Simulation summary

compound; system; functional; remark; potential energy gain after 0.8 fs [eV]; potential energy gain after 5 fs [eV]; potential energy gain after 9.2 fs [eV]; potential energy gain after 13.4 fs [eV]; potential energy gain after 17.8 fs [eV]; potential energy gain after 22.8 fs [eV]
bare TiN(100) slab; one impact of a neutral 50 eV Ar atom, normal incidence, aimed 0.1 Å from the center of the widest gap in the top layer, impact parameters 1.40 and 1.58 Å to two top-layer N atoms, slab temperature 0 K, depth measured from the topmost host atom (negative above it); r2SCAN molecular dynamics; one trajectory, not a mean; -0.03; -0.03; 0.25; 2.04; 8.84; 20.83